Relaxed structures from a DFT study of interstitial H in amorphous In-Mg oxide (In:Mg = 5:1)

They can include metastable forms and reference structures, such as a clean host or a free molecule. Learned potentials proposed many of the starting structures, and made any amorphous part.

A periodic cell (HIn50Mg10O85, charge +1), relaxed in r2SCAN:
146
Lattice="12.3236 0 0 0 12.3236 0 0 0 12.3236" pbc="T T T"
O 4.315 5.55 0.03
O 6.42 7.39 0.178
O 8.887 1.685 0.403
O 11.312 6.502 0.361
In 1.109 6.611 0.394
In 6.328 5.259 0.53
O 9.437 8.754 0.554
O 10.799 11.411 0.596
O 3.254 2.946 0.839
O 11.969 3.359 1.135
In 11.685 0.893 1.316
O 2.008 10.232 1.416
O 6.435 3.334 1.532
O 4.022 0.335 1.58
In 12.065 9.814 1.596
Mg 5.934 11.837 1.601
O 1.421 1.25 1.693
O 4.059 7.76 1.651
O 9.134 5.09 1.785
O 8.347 11.679 1.942
O 1.719 5.407 1.977
O 0.738 7.897 2.029
In 10.025 7.137 2.068
Mg 6.056 7.937 2.215
O 6.257 10 2.222
In 1.651 3.322 2.291
In 4.726 2.281 2.424
In 3.79 5.756 2.382
In 8.565 9.745 2.53
O 5.956 5.853 2.559
O 0.095 11.535 2.725
In 2.303 11.885 2.746
In 8.514 1.259 2.775
In 10.835 3.87 2.837
In 2.617 8.71 2.825
O 8.114 7.691 2.856
O 6.362 0.982 2.991
O 10.653 1.433 3.012
O 10.618 9.044 3.04
O 3.583 3.849 3.315
In 7.439 4.559 3.307
O 11.09 5.955 3.469
Mg 0.8 6.396 3.562
O 8.999 3.215 3.713
O 0.348 3.577 3.929
O 3.543 10.427 3.903
O 2.893 6.823 4.11
O 5.713 8.198 4.233
In 5.684 10.294 4.229
In 11.701 0.152 4.41
O 1.153 8.942 4.452
O 7.906 9.879 4.564
O 4.127 1.609 4.767
O 6.203 3.522 4.783
O 1.502 12.2 4.823
O 8.354 0.837 5.017
In 7.779 7.791 4.997
O 8.259 5.663 5.063
In 11.446 9.154 5.068
In 6.216 1.371 5.161
Mg 4.077 3.648 5.226
O 10.669 11.007 5.445
In 10.453 5.987 5.502
In 4.521 7.109 5.472
O 0.373 6.154 5.604
In 9.585 2.506 5.65
In 2.265 10.292 5.69
O 6.097 11.614 5.807
O 11.452 1.544 5.924
In 0.577 4.058 5.996
O 9.908 7.911 6.031
In 8.572 11.172 6.017
In 2.523 1.158 6.088
O 10.799 4.142 6.314
O 4.646 5.224 6.334
Mg 1.612 7.509 6.256
O 2.429 3.232 6.408
In 6.827 4.749 6.462
O 3.388 8.614 6.461
O 6.517 7.156 6.62
O 0.497 9.131 6.834
O 8.175 3.147 7.015
O 3.129 11.662 7.07
O 5.753 1.708 7.391
O 8.117 9.651 7.525
O 9.37 12.193 7.646
In 5.181 11.922 7.723
In 11.424 0.624 7.794
O 1.317 1.218 7.947
O 2.476 6.706 7.994
Mg 9.313 8.148 8.05
In 8.013 1.384 8.193
In 6.396 8.551 8.164
Mg 4.35 5.654 8.309
Mg 10.785 4.024 8.386
O 0.459 4.222 8.355
O 9.728 5.801 8.403
Mg 2.009 2.976 8.572
O 6.324 4.761 8.553
In 3.394 8.586 8.637
O 5.031 9.979 8.613
O 10.34 2.154 8.661
In 12.267 9.323 8.781
O 6.939 11.987 8.937
H 10.339 6.229 9.042
O 12.244 11.466 8.997
In 5.472 2.834 9.131
O 3.628 4.027 9.134
In 2.169 11.992 9.128
Mg 8.693 10.853 9.151
In 1.157 5.939 9.338
O 7.749 7.62 9.347
O 10.226 9.293 9.444
O 1.962 9.815 9.407
O 4.812 7.282 9.477
O 11.988 7.309 9.524
O 4.164 0.201 9.633
In 7.909 5.551 9.647
O 7.738 2.343 10.002
O 9.657 12.118 10.437
O 10.693 3.93 10.65
In 5.66 11.217 10.584
In 9.778 1.929 10.695
O 2.011 2.403 10.676
O 7.618 10.241 10.926
O 9.252 6.649 11.036
In 11.697 11.562 11.022
O 5.14 2.765 11.136
O 1.405 5.049 11.23
In 10.858 8.056 11.203
In 3.411 3.994 11.298
O 1.69 11.88 11.271
In 0.239 3.265 11.407
O 2.321 7.706 11.406
In 7.907 8.288 11.43
O 11.696 1.347 11.534
O 7.705 4.525 11.504
O 4.359 9.786 11.469
In 4.431 7.655 11.717
O 12.313 9.531 11.698
In 2.231 9.837 11.658
In 6.948 2.26 12.015
O 6.507 0.134 12.147
In 9.779 4.981 12.164
In 8.637 11.721 12.218
In 2.775 1.069 12.252

A periodic cell (HIn50Mg10O85, charge +1), relaxed in HSE06:
146
Lattice="12.3236 0 0 0 12.3236 0 0 0 12.3236" pbc="T T T"
O 4.306 5.546 0.017
O 6.416 7.388 0.158
O 8.861 1.664 0.403
O 11.315 6.526 0.357
In 1.107 6.609 0.4
In 6.308 5.255 0.506
O 9.43 8.743 0.557
O 10.814 11.412 0.606
O 3.245 2.94 0.83
O 12.002 3.358 1.163
In 11.693 0.877 1.341
O 2.019 10.234 1.423
O 6.429 3.335 1.493
O 4.008 0.348 1.595
In 12.075 9.817 1.602
Mg 5.924 11.84 1.605
O 1.42 1.25 1.727
O 4.068 7.755 1.657
O 9.158 5.096 1.77
O 8.356 11.663 1.94
O 1.732 5.412 1.977
O 0.75 7.904 2.03
In 10.027 7.148 2.064
Mg 6.058 7.936 2.212
O 6.255 10.01 2.243
In 1.653 3.331 2.302
In 4.736 2.291 2.39
In 3.798 5.76 2.381
O 5.969 5.835 2.534
In 8.567 9.745 2.551
O 0.108 11.523 2.739
In 8.519 1.24 2.772
In 10.842 3.892 2.824
In 2.62 8.705 2.822
In 2.304 11.874 2.759
O 8.121 7.7 2.861
O 6.362 1.003 2.977
O 10.648 1.398 3.021
O 10.623 9.043 3.035
O 3.599 3.838 3.296
In 7.445 4.549 3.292
O 11.087 5.967 3.465
Mg 0.806 6.415 3.56
O 9.015 3.212 3.689
O 0.34 3.59 3.926
O 3.539 10.413 3.907
O 2.911 6.822 4.094
O 5.709 8.189 4.233
In 5.681 10.279 4.237
In 11.704 0.134 4.419
O 1.151 8.936 4.462
O 7.905 9.869 4.581
O 4.134 1.619 4.813
O 6.221 3.516 4.773
O 1.507 12.2 4.83
O 8.341 0.832 5.004
In 7.77 7.782 4.99
In 6.211 1.364 5.149
O 8.246 5.658 5.054
In 11.446 9.143 5.067
Mg 4.072 3.643 5.216
O 10.659 10.986 5.421
In 10.448 5.98 5.483
In 4.513 7.112 5.472
In 9.581 2.493 5.63
O 0.374 6.162 5.596
In 2.269 10.285 5.687
O 6.076 11.614 5.795
O 11.419 1.507 5.934
In 0.579 4.082 5.981
O 9.914 7.89 6.03
In 8.585 11.174 6.017
In 2.523 1.152 6.099
O 10.801 4.14 6.29
O 4.653 5.227 6.318
Mg 1.592 7.52 6.279
O 2.404 3.227 6.389
In 6.832 4.728 6.445
O 3.372 8.599 6.463
O 6.511 7.175 6.61
O 0.482 9.141 6.838
O 8.189 3.126 7.002
O 3.129 11.652 7.061
O 5.781 1.699 7.412
O 8.132 9.666 7.528
O 9.361 12.214 7.642
In 5.184 11.912 7.72
In 11.423 0.632 7.816
O 1.335 1.211 7.957
O 2.457 6.71 8.011
Mg 9.325 8.176 8.055
In 6.414 8.559 8.145
In 8 1.384 8.205
O 0.45 4.234 8.34
Mg 4.332 5.655 8.297
Mg 10.784 4.009 8.365
O 9.706 5.751 8.434
O 6.329 4.756 8.524
Mg 1.988 2.98 8.572
In 3.401 8.584 8.636
O 5.04 9.96 8.581
O 10.373 2.152 8.698
In 12.278 9.337 8.784
O 6.935 11.977 8.942
O 12.247 11.477 9.013
In 5.459 2.854 9.108
O 3.62 4.019 9.124
H 10.276 6.193 9.09
In 2.182 11.983 9.127
Mg 8.695 10.866 9.158
In 1.129 5.937 9.334
O 7.746 7.631 9.339
O 10.245 9.304 9.441
O 1.971 9.813 9.405
O 4.795 7.273 9.475
O 12.01 7.339 9.54
O 4.172 0.166 9.608
In 7.882 5.571 9.633
O 7.766 2.331 10.016
O 9.666 12.117 10.457
In 5.663 11.211 10.58
In 9.787 1.927 10.716
O 1.995 2.415 10.699
O 10.694 3.919 10.701
O 7.623 10.242 10.94
O 9.27 6.685 11.004
In 11.702 11.573 11.036
O 5.162 2.805 11.106
O 1.399 5.058 11.222
In 10.868 8.08 11.204
In 3.406 3.987 11.292
O 1.708 11.882 11.272
In 0.234 3.274 11.44
In 7.91 8.291 11.433
O 4.359 9.779 11.447
O 7.702 4.575 11.482
O 2.323 7.725 11.456
O 11.7 1.348 11.574
In 4.426 7.655 11.717
O 12.315 9.55 11.709
In 2.238 9.842 11.665
In 6.939 2.24 11.996
O 6.491 0.125 12.147
In 9.761 5.03 12.141
In 8.634 11.723 12.222
In 2.726 1.072 12.287

A periodic cell (HIn50Mg10O85, charge -1), relaxed in r2SCAN:
146
Lattice="12.3236 0 0 0 12.3236 0 0 0 12.3236" pbc="T T T"
O 4.385 5.542 0.041
O 6.473 7.404 0.212
O 8.925 1.72 0.433
O 11.356 6.454 0.393
In 1.152 6.611 0.397
In 6.407 5.279 0.523
O 9.484 8.722 0.6
O 10.818 11.445 0.621
O 3.384 2.863 0.773
O 12.048 3.339 1.12
In 11.81 0.894 1.291
O 2.051 10.199 1.45
O 6.479 3.338 1.472
O 4.128 0.301 1.639
In 12.115 9.797 1.619
O 1.531 1.241 1.682
O 4.106 7.748 1.706
Mg 6.056 11.865 1.653
O 9.157 5.081 1.765
O 1.813 5.372 1.93
O 8.382 11.694 1.968
In 10.066 7.13 2.092
O 0.755 7.837 2.081
In 1.745 3.288 2.234
Mg 6.101 7.949 2.233
O 6.309 10.015 2.252
In 4.808 2.262 2.392
In 3.854 5.747 2.382
In 8.613 9.75 2.528
O 6.016 5.85 2.561
In 8.627 1.293 2.749
O 0.164 11.539 2.735
In 2.382 11.886 2.749
In 10.907 3.861 2.842
O 8.153 7.709 2.885
In 2.623 8.673 2.855
O 6.474 1.038 3.011
O 10.771 1.475 2.987
O 10.659 9.057 3.053
O 3.662 3.818 3.277
In 7.512 4.571 3.299
O 11.059 5.937 3.52
Mg 0.806 6.198 3.574
O 9.068 3.22 3.737
O 0.471 3.779 3.879
O 3.58 10.424 3.919
O 2.894 6.785 4.135
O 5.756 8.213 4.241
In 5.702 10.312 4.259
In 11.792 0.172 4.42
O 1.189 9.012 4.452
O 7.933 9.923 4.574
O 4.25 1.632 4.846
O 6.298 3.583 4.808
O 1.608 12.29 4.849
O 8.451 0.828 5.042
O 8.275 5.722 5.033
In 7.823 7.846 5.026
In 11.483 9.143 5.075
In 6.331 1.393 5.167
Mg 4.112 3.655 5.205
O 10.729 11.016 5.425
In 4.534 7.146 5.464
In 10.435 5.993 5.606
O 0.369 6.188 5.632
In 9.581 2.53 5.732
In 2.272 10.342 5.696
O 6.093 11.63 5.849
O 11.427 1.54 5.91
In 0.615 4.085 6.022
O 9.924 7.95 6.012
In 8.655 11.152 6.044
In 2.684 1.164 6.243
Mg 1.644 7.537 6.219
O 2.442 3.267 6.343
O 10.863 4.128 6.307
O 4.669 5.255 6.306
In 6.856 4.909 6.43
O 3.438 8.666 6.422
O 6.518 7.217 6.641
H 8.314 3.383 6.738
O 0.53 9.137 6.832
O 3.082 11.543 7.199
O 6.451 1.834 7.303
O 8.175 9.6 7.563
In 5.164 12.059 7.73
O 9.434 12.088 7.718
In 11.454 0.664 7.814
O 2.527 6.787 7.936
O 1.206 1.209 7.97
O 3.906 1.545 8.072
O 9.498 5.774 8.115
Mg 9.347 7.924 8.125
In 6.411 8.615 8.219
Mg 4.387 5.767 8.28
In 8.13 1.239 8.376
O 0.511 4.197 8.357
Mg 10.797 4.198 8.418
O 10.24 2.233 8.54
Mg 2.173 2.9 8.531
O 6.349 4.742 8.467
In 3.403 8.686 8.591
O 5.039 10.084 8.646
In 12.322 9.316 8.783
In 5.324 2.864 8.87
O 12.213 11.441 9.012
O 6.834 12.005 9.046
O 3.538 4.275 9.164
Mg 8.791 10.727 9.201
In 2.173 12.085 9.22
In 1.319 5.874 9.307
O 4.825 7.374 9.44
O 7.7 7.618 9.425
O 10.269 9.201 9.454
O 1.994 9.866 9.464
In 8.004 5.526 9.564
O 12.24 7.344 9.582
O 7.93 2.391 10.043
O 3.94 0.019 10.431
O 9.672 12.142 10.427
O 2.087 2.379 10.636
O 10.784 3.954 10.625
In 9.878 1.972 10.713
In 5.684 11.159 10.691
O 5.248 2.839 10.923
O 9.332 6.647 11.002
O 7.691 10.237 10.974
In 11.711 11.519 11.043
In 10.962 7.967 11.165
In 3.491 3.982 11.282
O 1.475 5.047 11.252
In 0.34 3.257 11.375
O 1.518 11.852 11.387
O 11.735 1.364 11.5
O 7.759 4.57 11.465
O 2.378 7.725 11.468
In 7.987 8.265 11.461
O 4.423 9.716 11.572
In 4.474 7.632 11.732
In 2.281 9.862 11.675
O 12.316 9.479 11.777
In 6.977 2.293 11.935
In 2.993 0.957 12.121
In 9.824 4.983 12.14
O 6.576 0.167 12.183
In 8.683 11.778 12.236

A periodic cell (HIn50Mg10O85, charge -1), relaxed in HSE06:
146
Lattice="12.3236 0 0 0 12.3236 0 0 0 12.3236" pbc="T T T"
O 4.38 5.539 0.018
O 6.464 7.404 0.196
O 8.901 1.696 0.444
O 11.356 6.482 0.39
In 1.149 6.606 0.405
In 6.393 5.275 0.492
O 9.453 8.72 0.612
O 10.832 11.451 0.637
O 3.375 2.856 0.755
O 12.078 3.341 1.146
In 11.825 0.881 1.32
O 6.469 3.34 1.423
O 2.061 10.2 1.456
O 4.123 0.312 1.648
In 12.126 9.802 1.629
O 1.537 1.241 1.707
O 9.177 5.091 1.749
O 4.115 7.744 1.708
Mg 6.055 11.87 1.662
O 1.824 5.372 1.929
O 8.383 11.678 1.964
In 10.063 7.138 2.09
O 0.77 7.841 2.083
In 1.751 3.291 2.242
Mg 6.105 7.944 2.233
In 4.819 2.272 2.35
O 6.306 10.021 2.27
In 3.862 5.748 2.375
O 6.028 5.831 2.532
In 8.613 9.746 2.542
In 8.632 1.276 2.741
In 10.92 3.875 2.832
O 0.181 11.53 2.752
In 2.387 11.881 2.755
O 8.159 7.712 2.899
In 2.627 8.671 2.851
O 6.476 1.066 3
O 10.771 1.449 2.998
O 10.666 9.052 3.045
O 3.679 3.807 3.256
In 7.526 4.576 3.29
O 11.062 5.942 3.513
Mg 0.815 6.226 3.568
O 9.082 3.22 3.705
O 0.47 3.77 3.878
O 3.577 10.411 3.922
O 2.917 6.786 4.106
O 5.755 8.209 4.246
In 5.702 10.301 4.261
In 11.8 0.159 4.433
O 1.189 9.003 4.465
O 7.936 9.916 4.589
O 6.319 3.597 4.803
O 4.261 1.645 4.888
O 1.617 12.287 4.858
O 8.441 0.819 5.017
O 8.27 5.717 5.036
In 7.825 7.843 5.028
In 11.482 9.134 5.071
In 6.333 1.401 5.164
Mg 4.101 3.651 5.196
O 10.723 10.997 5.4
In 4.517 7.159 5.458
In 10.437 5.981 5.587
O 0.379 6.192 5.621
In 9.584 2.517 5.694
In 2.274 10.335 5.69
O 6.07 11.636 5.828
O 11.395 1.499 5.927
In 0.623 4.106 6.009
O 9.932 7.928 5.999
In 8.673 11.153 6.041
In 2.692 1.159 6.256
O 2.425 3.256 6.339
O 10.873 4.123 6.283
O 4.652 5.271 6.289
Mg 1.619 7.547 6.258
In 6.829 4.926 6.409
O 3.412 8.647 6.434
O 6.516 7.228 6.63
H 8.356 3.318 6.749
O 0.504 9.141 6.838
O 3.073 11.53 7.195
O 6.47 1.85 7.301
O 8.184 9.605 7.565
In 5.164 12.041 7.71
O 9.419 12.106 7.718
In 11.455 0.677 7.843
O 1.215 1.197 7.986
O 2.499 6.788 7.968
O 3.923 1.512 8.067
O 9.507 5.764 8.133
Mg 9.354 7.924 8.136
In 6.421 8.615 8.208
O 0.5 4.211 8.346
Mg 4.357 5.765 8.273
In 8.123 1.244 8.392
Mg 10.789 4.177 8.405
O 6.364 4.731 8.433
Mg 2.152 2.902 8.535
O 10.264 2.223 8.591
In 3.406 8.684 8.599
O 5.045 10.069 8.616
In 5.312 2.861 8.845
In 12.322 9.335 8.786
O 12.207 11.45 9.033
O 6.8 12.023 9.046
O 3.552 4.246 9.147
Mg 8.808 10.725 9.205
In 2.183 12.076 9.221
In 1.27 5.881 9.312
O 4.813 7.368 9.43
O 7.691 7.621 9.422
O 10.278 9.207 9.448
In 7.993 5.542 9.543
O 1.997 9.864 9.463
O 12.246 7.378 9.601
O 7.955 2.364 10.073
O 3.923 0.016 10.454
O 9.683 12.134 10.45
O 2.07 2.395 10.649
In 9.889 1.967 10.744
O 10.788 3.948 10.671
In 5.678 11.168 10.687
O 5.266 2.857 10.894
O 9.342 6.691 10.985
O 7.689 10.24 10.97
In 11.718 11.534 11.065
O 1.471 5.056 11.242
In 10.963 7.996 11.17
In 3.495 3.972 11.264
In 0.338 3.266 11.408
O 7.762 4.617 11.437
O 1.519 11.848 11.392
O 11.737 1.371 11.544
O 2.375 7.742 11.515
In 7.977 8.272 11.46
O 4.416 9.71 11.537
In 4.465 7.635 11.739
In 2.281 9.866 11.68
O 12.307 9.494 11.795
In 6.966 2.268 11.923
In 2.973 0.956 12.126
In 9.808 5.033 12.117
O 6.568 0.153 12.186
In 8.68 11.773 12.24

A periodic cell (HIn50Mg10O85, charge +1), relaxed in r2SCAN:
146
Lattice="12.3236 0 0 0 12.3236 0 0 0 12.3236" pbc="T T T"
O 4.317 5.559 0.027
O 6.393 7.41 0.193
O 8.897 1.696 0.423
O 11.299 6.52 0.402
In 1.102 6.621 0.427
In 6.336 5.27 0.493
O 9.383 8.792 0.56
O 10.832 11.427 0.631
O 3.333 2.864 0.793
O 12.014 3.342 1.154
In 11.789 0.89 1.338
O 2.012 10.187 1.446
O 6.439 3.351 1.487
O 4.103 0.287 1.565
In 12.093 9.816 1.638
Mg 6.027 11.857 1.625
O 1.506 1.237 1.701
O 4.027 7.748 1.683
O 9.157 5.072 1.788
O 1.754 5.378 1.946
O 8.347 11.664 1.92
In 10.046 7.123 2.137
O 0.705 7.86 2.087
Mg 6.042 7.938 2.218
O 6.279 9.997 2.223
In 1.706 3.283 2.252
In 4.757 2.249 2.438
In 3.804 5.748 2.396
O 5.968 5.857 2.534
In 8.558 9.731 2.528
In 8.598 1.243 2.737
In 2.381 11.885 2.732
O 0.16 11.535 2.76
In 10.846 3.862 2.853
O 8.12 7.671 2.874
In 2.574 8.664 2.879
O 6.444 1.02 2.992
O 10.746 1.469 3.028
O 10.614 9.055 3.04
O 3.589 3.838 3.284
In 7.456 4.559 3.266
O 11.022 5.932 3.571
Mg 0.77 6.121 3.63
O 8.996 3.196 3.72
O 0.42 3.783 3.899
O 3.566 10.42 3.922
O 2.85 6.782 4.17
O 5.705 8.205 4.226
In 5.701 10.311 4.229
In 11.792 0.154 4.444
O 1.165 8.992 4.493
O 7.901 9.876 4.575
O 4.206 1.603 4.679
O 6.164 3.571 4.712
O 8.477 0.725 4.917
O 1.601 12.251 4.876
In 7.768 7.785 5.005
O 8.219 5.637 5.094
In 11.448 9.115 5.066
In 6.329 1.445 5.166
Mg 4.064 3.65 5.203
O 10.744 10.996 5.448
In 4.513 7.134 5.48
In 9.558 2.427 5.643
In 10.4 5.962 5.658
O 0.323 6.107 5.701
In 2.279 10.333 5.703
O 6.14 11.682 5.79
O 11.499 1.575 5.926
In 0.518 3.975 6.027
O 9.869 7.934 6.001
In 8.658 11.143 6.008
In 2.732 1.166 6.162
Mg 1.606 7.495 6.224
O 10.712 4.056 6.349
O 4.639 5.232 6.326
O 2.415 3.227 6.388
In 6.787 4.745 6.413
O 3.408 8.664 6.468
O 6.474 7.21 6.635
O 7.76 2.681 6.76
O 0.476 9.074 6.858
O 3.14 11.627 7.192
O 4.984 1.718 7.402
O 8.129 9.652 7.56
In 5.21 11.917 7.662
O 9.464 12.129 7.669
In 11.489 0.696 7.815
O 1.351 1.215 7.974
O 2.497 6.761 7.971
Mg 9.282 8.015 8.062
O 9.706 5.887 8.248
In 6.383 8.589 8.193
In 8.2 1.332 8.316
Mg 4.402 5.718 8.29
O 0.468 4.211 8.363
Mg 10.785 4.151 8.455
O 6.384 4.739 8.494
O 10.29 2.215 8.633
Mg 2.046 2.976 8.559
In 3.385 8.644 8.628
O 5.038 10.062 8.679
In 12.247 9.38 8.765
O 6.87 12.12 8.923
In 5.434 2.879 9.045
O 12.227 11.498 9.018
H 11.259 6.73 9.093
O 3.564 4.181 9.164
Mg 8.741 10.802 9.153
In 2.142 12.01 9.213
In 1.361 5.836 9.348
O 7.701 7.627 9.381
O 10.264 9.204 9.435
O 1.923 9.812 9.432
O 12.029 7.168 9.537
O 4.808 7.342 9.453
In 8.044 5.563 9.56
O 7.817 2.392 10.023
O 3.982 0.186 10.19
O 9.661 12.136 10.431
O 2.034 2.408 10.639
In 5.643 11.208 10.636
O 10.732 3.956 10.666
In 9.819 1.972 10.756
O 7.62 10.255 10.872
O 9.272 6.697 11.039
O 5.194 2.829 11.051
In 11.715 11.574 11.059
In 3.428 3.986 11.319
O 1.414 5.05 11.271
In 10.814 8.094 11.285
In 0.285 3.253 11.429
O 2.286 7.69 11.386
In 7.866 8.29 11.431
O 1.576 11.85 11.354
O 11.701 1.363 11.542
O 7.731 4.584 11.458
O 4.343 9.744 11.49
In 4.402 7.642 11.729
O 12.297 9.497 11.71
In 2.223 9.831 11.687
In 6.959 2.276 11.995
O 6.547 0.146 12.142
In 3.006 0.981 12.082
In 9.777 5.019 12.156
In 8.658 11.719 12.21

A periodic cell (HIn50Mg10O85, charge +1), relaxed in HSE06:
146
Lattice="12.3236 0 0 0 12.3236 0 0 0 12.3236" pbc="T T T"
O 4.313 5.559 0.01
O 6.387 7.41 0.178
O 8.875 1.67 0.439
O 11.299 6.545 0.405
In 1.099 6.62 0.436
In 6.321 5.265 0.467
O 9.366 8.791 0.563
O 10.86 11.427 0.648
O 3.323 2.85 0.775
O 12.045 3.342 1.18
In 11.81 0.874 1.364
O 6.428 3.348 1.445
O 2.019 10.185 1.454
O 4.094 0.292 1.566
Mg 6.016 11.851 1.62
O 1.512 1.239 1.742
O 4.037 7.745 1.691
In 12.105 9.817 1.651
O 9.176 5.072 1.772
O 1.768 5.379 1.944
O 8.364 11.643 1.916
In 10.044 7.124 2.137
O 0.721 7.861 2.096
Mg 6.049 7.929 2.215
O 6.284 10 2.237
In 1.711 3.288 2.264
In 4.759 2.251 2.401
In 3.814 5.755 2.397
O 5.983 5.837 2.508
In 8.564 9.726 2.546
In 8.611 1.226 2.72
In 2.385 11.878 2.737
In 10.857 3.867 2.844
O 0.179 11.522 2.783
O 8.131 7.676 2.886
In 2.579 8.659 2.881
O 6.449 1.033 2.954
O 10.748 1.443 3.034
O 10.624 9.044 3.035
O 3.61 3.832 3.261
In 7.463 4.548 3.252
O 11.021 5.929 3.562
Mg 0.774 6.148 3.617
O 9.011 3.192 3.699
O 0.418 3.779 3.9
O 3.567 10.411 3.92
O 2.877 6.785 4.154
O 5.705 8.192 4.223
In 5.703 10.289 4.227
In 11.798 0.139 4.455
O 1.171 8.987 4.513
O 7.901 9.869 4.592
O 4.211 1.608 4.684
O 6.188 3.551 4.704
O 8.453 0.723 4.905
O 1.61 12.249 4.891
In 7.762 7.778 5.008
In 6.324 1.42 5.111
O 8.199 5.631 5.095
In 11.449 9.104 5.069
Mg 4.068 3.64 5.186
O 10.731 10.976 5.419
In 4.51 7.14 5.484
In 9.55 2.417 5.627
In 10.395 5.949 5.631
O 0.327 6.121 5.682
In 2.294 10.335 5.694
O 6.106 11.681 5.764
O 11.451 1.529 5.939
In 0.532 4.013 6.014
O 9.871 7.907 5.994
In 8.674 11.143 6.01
In 2.741 1.166 6.17
Mg 1.588 7.515 6.244
O 10.722 4.053 6.324
O 4.652 5.233 6.308
O 2.401 3.22 6.369
In 6.787 4.713 6.402
O 3.393 8.656 6.473
O 6.458 7.247 6.63
O 7.787 2.679 6.775
O 0.444 9.072 6.867
O 3.143 11.625 7.19
O 4.943 1.709 7.42
O 8.144 9.66 7.568
In 5.216 11.919 7.643
O 9.451 12.144 7.673
In 11.486 0.704 7.838
O 1.358 1.207 7.985
O 2.478 6.769 7.988
Mg 9.288 8.014 8.074
In 6.395 8.603 8.189
In 8.204 1.346 8.34
O 0.46 4.223 8.34
Mg 4.385 5.729 8.278
O 9.688 5.864 8.264
Mg 10.778 4.142 8.445
O 6.382 4.725 8.473
Mg 2.021 2.976 8.561
In 3.389 8.65 8.627
O 10.31 2.211 8.667
O 5.047 10.066 8.66
In 12.25 9.394 8.77
O 6.849 12.147 8.918
In 5.37 2.903 9.018
O 12.225 11.507 9.036
H 11.253 6.739 9.122
O 3.546 4.185 9.155
Mg 8.755 10.807 9.159
In 2.147 12.005 9.215
In 1.334 5.832 9.341
O 4.795 7.349 9.441
O 7.69 7.632 9.381
O 10.28 9.205 9.435
O 1.925 9.812 9.429
In 8.026 5.577 9.546
O 12.028 7.173 9.546
O 7.872 2.37 10.068
O 3.963 0.178 10.223
O 9.677 12.125 10.457
O 2.019 2.425 10.65
In 5.637 11.21 10.626
O 10.741 3.948 10.71
In 9.839 1.966 10.789
O 7.616 10.257 10.87
O 5.212 2.865 11.02
O 9.284 6.734 11.02
In 11.724 11.583 11.079
In 3.423 3.986 11.316
O 1.411 5.061 11.261
In 10.812 8.121 11.299
O 7.732 4.635 11.435
O 2.288 7.709 11.437
In 7.861 8.296 11.431
O 1.577 11.846 11.359
In 0.286 3.262 11.462
O 4.339 9.741 11.47
O 11.708 1.367 11.583
In 4.397 7.648 11.737
O 12.296 9.506 11.724
In 2.226 9.836 11.696
In 6.949 2.252 11.979
O 6.538 0.133 12.139
In 2.992 0.976 12.082
In 9.763 5.064 12.133
In 8.652 11.716 12.213
